First-principles data

ordered PdGe0.5Si0.5 (P2_1/m) by DFT-PBE => d_min(Pd–first shell) 2.447 Å, maximum first-shell Pd–neighbour separation r_max 3.120 Å
PtPd2Ni3Si3 (Pm) by DFT-PBE => d_min(Pd–first shell) 2.310 Å, maximum first-shell Pd–neighbour separation r_max 2.980 Å
PtPdNi2Si4 (Pm) by DFT-PBE => d_min(Pd–first shell) 2.357 Å, maximum first-shell Pd–neighbour separation r_max 2.822 Å